Computed values

We ran GGA-PBE on TlInSSe (P4/mmm) and found that its lowest optical phonon frequency at Γ (imaginary shown as negative) is -42.62 cm^-1.